* Ti₂Mo₃Si₃ in I4/m, no. 87: r²SCAN+rVV10 net spin moment 0.0 μ_B/atom
* (HF)₃(NF₃) in R3, no. 146: r²SCAN+D3 net spin moment 0.0 μ_B/atom
* Na₂LiAlF₆ in R3̄, no. 148: r²SCAN net spin moment 0.0 μ_B/atom
* CuPtAsS₂ in Cmc2₁, no. 36: r²SCAN net spin moment 0.0 μ_B/atom
* LiLaBiSb in I4/mmm, no. 139: r²SCAN+rVV10 net spin moment 0.0 μ_B/atom
* NaNbN₂ in P6₃/mmc, no. 194: r²SCAN+rVV10 net spin moment 0.0 μ_B/atom
* InAsO₄ in I4̄, no. 82: r²SCAN+rVV10 net spin moment 0.0 μ_B/atom
* AsSBr in Ama2, no. 40: HSE06+D3 net spin moment 0.0 μ_B/atom
* LiScRhGe in F4̄3m, no. 216: GGA-PBEsol net spin moment 0.0 μ_B/atom
* Na₂MoO₃(TeO₃) in R3, no. 146: r²SCAN net spin moment 0.0 μ_B/atom
* La₄As₃Te in R3̄m, no. 166: r²SCAN net spin moment 0.0 μ_B/atom
* TaI₂Cl₂ in Immm, no. 71: r²SCAN+rVV10 net spin moment 0.0 μ_B/atom
* Cs₃Ag₃As₂ in R3̄m, no. 166: GGA-PBEsol net spin moment 0.0 μ_B/atom
* SnSb in R3m, no. 160: r²SCAN+rVV10 net spin moment 0.0 μ_B/atom
* Hg₂GeTe₄ in I4̄, no. 82: r²SCAN+rVV10 net spin moment 0.0 μ_B/atom
* MgNi₃Si₇ in R3̄c, no. 167: GGA-PBEsol net spin moment 0.0 μ_B/atom